Calculated properties

Calculations on a neutral Mn vacancy in CrMnO4 [Cmmm] (24-atom cell, from the pure elements) with PBEsol yield a formation energy of 6.3 eV.
With MACE-MPA-0+D3(BJ) (machine-learned potential), we obtain for a neutral Te-on-S antisite in Mo2SSeTe2 [P3m1] (24-atom cell, from the pure elements) a formation energy of 0.9 eV.
With PET-OMat-S (machine-learned potential), we obtain for V_{Si}^{0} (site 2 of 2) in GeSi3O8 [C2, no. 5] (24-atom cell, from the pure elements) a formation energy of 15.3 eV.
Calculations on V_{Ge}^{0} (next to 4 Ge) in Ge3Sn [P-4m2, no. 115] (32-atom cell, Sn-rich) with PBE yield a formation energy of 2.2 eV.
Calculations on a neutral H interstitial in MgO [Pm-3n] (24-atom cell, Mg-rich) with PBE yield a formation energy of 2.2 eV.
Calculations on V_{Zr}^{0} (14-fold site) in ω-zirconium (36-atom cell, from the pure elements) with PBE yield a formation energy of 3.1 eV.
Calculations on V_{Ge}^{0} in GeO (germanium monoxide) [P4/nmm, no. 129] (32-atom cell, Ge-rich) with r²SCAN+rVV10 (remark: doubtful: the cell's symmetry or starting geometry may have kept it from a lower structure) yield a formation energy of 1.3 eV.
With r2SCAN, we obtain for a neutral Al-on-As antisite (site 1 of 6) in In5AlAs6 [P1] (24-atom cell, from the pure elements) (remark: doubtful) a formation energy of 2.4 eV.
With PBE, we obtain for V_{As}^{0} (site 2 of 4) in In6AlAs7 [I-4m2, no. 119] (28-atom cell, from the pure elements) (remark: doubtful: it includes the strain energy of another functional's geometry) a formation energy of 1.7 eV.
Calculations on Cr_{i}^{0} in CrF3 (chromium(III) fluoride) [R-3c, no. 167] (32-atom cell, Cr-rich) with BLYP (remark: doubtful: it includes the strain energy of another functional's geometry) yield a formation energy of 2.9 eV.
With PBE, we obtain for V_{Mg}^{0} (site 3 of 4) in MgZnO2 [Cm, no. 8] (32-atom cell, from the pure elements) a formation energy of 7.9 eV.
Calculations on a neutral H interstitial in Fe [I4/mmm] (32-atom cell, from the pure elements) with PBE yield a formation energy of 0.2 eV.
With PBE, we obtain for S_{Se}^{0} in MgCdSSe [P3m1, no. 156] (36-atom cell, from the pure elements) a formation energy of -0.2 eV.
Calculations on V_{O}^{0} (site 4 of 5) in CdZn4O5 [Cm, no. 8] (30-atom cell, from the pure elements) with MACE-MPA-0 (machine-learned potential) yield a formation energy of 4.3 eV.
With RPBE+D3, we obtain for V_{Te}^{0} (site 2 of 4) in a sheet of Bi2Sb2SeSTe4 (20-atom cell, from the pure elements) (remark: doubtful: it includes the strain energy of another functional's geometry) a formation energy of 1.9 eV.
Calculations on V_{C}^{0} (site 2 of 2) in SnC (tin carbide) [P63mc, no. 186] (under +0.8% of biaxial strain in the (0001) plane, 32-atom cell, C-rich) with PBEsol (remark: doubtful) yield a formation energy of 0.2 eV.
Calculations on C_{i}^{0} in CSi3 [P-4m2, no. 115] (32-atom cell, Si-rich) with PET-MAD-S 1.6 (machine-learned potential) yield a formation energy of 0.9 eV.
Calculations on Ga_{Se}^{0} (site 2 of 2) in Ga2SeS [P3m1, no. 156] (32-atom cell, from the pure elements) with PET-MAD-S 1.6+D3(BJ) (machine-learned potential) yield a formation energy of 3.4 eV.
With r2SCAN, we obtain for a neutral Ga-on-Al antisite in GaAlP2 [I-42d] (32-atom cell, from the pure elements) a formation energy of 0.4 eV.
Calculations on V_{Si}^{0} (next to 5 Ge, 3 Mo and 2 W) in WMoGe2Si2 [Cm, no. 8] (36-atom cell, from the pure elements) with r2SCAN (remark: doubtful: it includes the strain energy of another functional's geometry) yield a formation energy of 2.0 eV.
Calculations on H_{i}^{0} in GeSi2N4 [I-42d, no. 122] (28-atom cell, from the pure elements) with r2SCAN (remark: doubtful: it includes the strain energy of another functional's geometry) yield a formation energy of 2.6 eV.
Calculations on V_{Pt}^{0} in FePtSi4 [R-3m, no. 166] (24-atom cell, from the pure elements) with PET-MAD-S 1.6 (machine-learned potential) yield a formation energy of 3.5 eV.
With r2SCAN, we obtain for Se_{Sn}^{0} in a sheet of ZrSnSe4 (36-atom cell, from the pure elements) (remark: doubtful) a formation energy of 1.8 eV.
Calculations on V_{Na}^{0} in NaLi3H4 [Pm-3m, no. 221] (32-atom cell, from the pure elements) with r2SCAN yield a formation energy of 3.3 eV.
With PBE+D3, we obtain for a neutral Mg vacancy in MgTe [Fm-3m] (54-atom cell, Te-rich) (remark: doubtful: it includes the strain energy of another functional's geometry) a formation energy of 0.9 eV.
With PBE, we obtain for Al_{Sb}^{0} in Al2PSb [P-4m2, no. 115] (32-atom cell, from the pure elements) a formation energy of 2.3 eV.
Calculations on V_{Mo}^{0} (site 1 of 2) in NbWMo2S8 [Pmm2, no. 25] (24-atom cell, from the pure elements) with rev-vdW-DF2 yield a formation energy of 6.5 eV.
With r²SCAN+D3(BJ), we obtain for Sn_{Ti}^{0} in TiSnSe2Te2 [Pm, no. 6] (24-atom cell, from the pure elements) a formation energy of 2.3 eV.
Calculations on a neutral Cl vacancy (1-fold site) in KSn2Cl5 [Fmmm] (32-atom cell, from the pure elements) with PET-OMat-S (machine-learned potential) yield a formation energy of 2.8 eV.
Calculations on a neutral O vacancy (site 3 of 4) in BaSrTi2O6 [Cm] (30-atom cell, from the pure elements) with LDA yield a formation energy of 5.6 eV.
With r2SCAN, we obtain for H_{i}^{0} in face-centered cubic tin (27-atom cell, from the pure elements) (remark: doubtful) a formation energy of 0.8 eV.
With PBE, we obtain for O_{i}^{0} in Au (gold) (27-atom cell, from the pure elements) (remark: doubtful) a formation energy of 1.5 eV.